cubic BAs, germanium at an interstitial site (Ge_i), at the global minimum of its migration energy profile
functional: HSE06
remark: not checked against measurements
defect relaxation volume for q = 0: 30.8 Å^3

alpha-Al2O3 (space group No. 167), complex of a zinc substitutional on aluminum and an oxygen vacancy (Zn_Al–V_O), lowest-energy configuration for each charge state
functional: HSE06
remark: not checked against measurements
relaxation volume for q = -1, EF at the VBM: 3.0 Å^3
relaxation volume of the defect with charge -1, electron chemical potential at the CBM: -5.2 Å^3
sensitivity of the defect formation energy to biaxial tensile strain in the (001) plane, charge state -1, electron chemical potential at the VBM: -142 meV/%
lowest slope of formation energy vs. tensile strain among defect orientations, uniaxial stress along [100], charge -1, Fermi level at the valence band maximum: -81 meV/%
upper limit over orientations of the formation energy vs. tensile strain slope, uniaxial stress along [100], charge -1, Fermi energy at the valence band edge: -14 meV/%

bixbyite In2O3 (space group No. 206), complex of a nitrogen substitutional on oxygen and a tin substitutional on indium (N_O–Sn_In), lowest-energy configuration for each charge state
functional: DD-r2SCAN
remark: not checked against measurements
relaxation volume for q = +1, EF at the VBM: 0.4 Å^3
relaxation volume of the defect with charge +1, electron chemical potential at the CBM: 6.1 Å^3

4H-SiC, complex of an oxygen substitutional on carbon and antisite silicon on the carbon sublattice (O_C–Si_C), lowest-energy configuration for each charge state
functional: DD-r2SCAN
remark: not checked against measurements
relaxation volume for q = +2, EF at the VBM: 15.0 Å^3
relaxation volume of the defect with charge +2, electron chemical potential at the CBM: 16.0 Å^3
sensitivity of the defect formation energy to biaxial tensile strain in the (001) plane, charge state +2, electron chemical potential at the VBM: -522 meV/%
lowest slope of formation energy vs. tensile strain among defect orientations, uniaxial stress along [100], charge +2, Fermi level at the valence band maximum: -233 meV/%
upper limit over orientations of the formation energy vs. tensile strain slope, uniaxial stress along [100], charge +2, Fermi energy at the valence band edge: -158 meV/%

hexagonal La2O3, complex of a zirconium substitutional on lanthanum and an oxygen vacancy (Zr_La–V_O), lowest-energy configuration for each charge state
functional: r2SCAN
remark: not checked against measurements
relaxation volume for q = +2, EF at the VBM: -7.6 Å^3
relaxation volume of the defect with charge +2, electron chemical potential at the CBM: -7.0 Å^3

diamond-cubic Ge, vanadium at an interstitial site, lowest-energy configuration for each charge state
functional: HSE06
remark: a doubtful electronic state
relaxation volume for q = +1, EF at the VBM: 12.3 Å^3
relaxation volume of the defect with charge +1, electron chemical potential at the CBM: 20.4 Å^3
(dE_f/dε_∥)_min over orientations, (001) biaxial strain, tension positive, q = +1, EF = E_VBM: -87 meV/%
largest (most positive) strain derivative of the formation energy among defect orientations, (001) biaxial tension, charge state +1, Fermi level at the valence band maximum: -65 meV/%
lowest slope of formation energy vs. tensile strain among defect orientations, uniaxial stress along [110], charge +1, Fermi level at the valence band maximum: -43 meV/%
upper limit over orientations of the formation energy vs. tensile strain slope, uniaxial stress along [110], charge +1, Fermi energy at the valence band edge: -32 meV/%

monoclinic HfO2, complex of a silicon substitutional on hafnium and lithium at an interstitial site (Si_Hf–Li_i), lowest-energy configuration for each charge state
functional: HSE06
remark: not checked against measurements
relaxation volume for q = -1, EF at the VBM: 9.5 Å^3
relaxation volume of the defect with charge -1, electron chemical potential at the CBM: 9.5 Å^3
sensitivity of the defect formation energy to biaxial tensile strain in the (001) plane, charge state -1, electron chemical potential at the VBM: -214 meV/%
strain sensitivity of the charged-state formation energy at the VBM, q = -1, uniaxial tensile stress along [100], signed per unit tensile strain: -135 meV/%

2H-AlN, complex of a zinc substitutional on aluminum and a zinc substitutional on aluminum (Zn_Al–Zn_Al), lowest-energy configuration for each charge state
functional: r2SCAN
remark: the spin is unsure; not checked against measurements
relaxation volume for q = +1, EF at the VBM: 6.6 Å^3
relaxation volume of the defect with charge +1, electron chemical potential at the CBM: 13.4 Å^3
sensitivity of the defect formation energy to biaxial tensile strain in the (001) plane, charge state +1, electron chemical potential at the VBM: -114 meV/%
lowest slope of formation energy vs. tensile strain among defect orientations, uniaxial stress along [100], charge +1, Fermi level at the valence band maximum: -66 meV/%
upper limit over orientations of the formation energy vs. tensile strain slope, uniaxial stress along [100], charge +1, Fermi energy at the valence band edge: 10 meV/%